DFT results

Within DFT (r2SCAN), AgCu$_2$La$_3$ (space group P4/mmm, tetragonal) is found to have an unscreened intraband plasma energy of 4.73 eV, a smallest principal value of unscreened ħω_p of 4.08 eV, a position of the lowest plasmon resonance of 10.84 eV, a LSPR quality factor −ε′/ε″ (λ = 633 nm) of 0.23, a solar absorptance of an opaque sample of 41 % and a T$_{lum}$ (film thickness 10 nm) of 32 %. Within DFT (r2SCAN), PdNi$_2$Si (space group Cmcm, orthorhombic) is found to have an ω$_p$ of 4.75 eV, an rms electron group velocity at E$_F$ of 4.52 ×10⁵ m/s, a ρ·λ of 10.2 ×10⁻¹⁶ Ω m², a lowest Drude plasma frequency of 4.43 eV, a largest principal value of ω$_p$ of 4.94 eV and a best-axis ρλ of 9.30 ×10⁻¹⁶ Ω m². Within r²SCAN+U, VZnCaF$_6$ (space group P$\bar{3}$1c, trigonal) is found to have an opposite-spin valence band edge below the VBM of 4.22 eV and an energy of the other spin channel's band edge above the conduction band minimum of 0.18 eV. Au2I6Br (space group P-1) was studied in r²SCAN+rVV10, where its volume equals 37.1 Å3/atom. Within r²SCAN shifted to the HSE06 gap, MgCa$_2$TeO$_6$ (space group C2/m, monoclinic) is found to have a refractive index in the long-wavelength limit of 1.83, an electronic contribution to the dielectric constant of 3.34, an index of refraction at 589 nm of 1.85, a long-wavelength birefringence of 0.019, a birefringence (λ = 589 nm) of 0.020 and a constringence of 50. Within r²SCAN+rVV10, Ca$_2$SrSe$_3$ (space group P$\bar{3}$m1, trigonal) is found to have a Ca–Se nearest-neighbor distance of 2.97 Å and a Sr–Se nearest-neighbor distance of 3.08 Å. Within r²SCAN+U+rVV10, Cs3Fe2Cl9 (space group P63/mmc) is found to have a calculated electronic band gap of 2.37 eV. Within DFT (r2SCAN), PtMgSc$_2$ (space group P4/mmm, tetragonal) is found to have an absolute value of the nuclear quadrupole coupling constant of magnesium of 4.31 MHz and a maximum magnesium nuclear quadrupole resonance (NQR) frequency of 1.29 MHz. Within r²SCAN+rVV10, C$_6$H$_8$N$_2$O (space group P2$_1$/c, monoclinic) is found to have an average net Bader charge per C atom of 0.33 e, an average net Bader charge per H atom of 0.23 e, an average net Bader charge per O atom of -1.19 e and an average net Bader charge per N atom of -1.32 e. Within DFT (r2SCAN), Ba2Sr3In4 (space group P-3m1) is found to have a C11 of 46.0 GPa, a C12 of 19.8 GPa, a C13 of 13.3 GPa, a C33 of 30.7 GPa, a C44 of 9.3 GPa and a C14 of 7.1 GPa. Within r²SCAN+rVV10, Au$_4$Ba$_3$Sb$_4$ (space group C2/m, monoclinic) is found to have a reflectance at 450 nm of 44 %, a reflectance at 550 nm of 47 %, a reflectance at 633 nm of 48 % and a reflectance at 650 nm of 48 %. LaYPd4 (space group F-43m) was studied in DFT (r2SCAN), where its formation energy from the elements equals -0.80 eV/atom.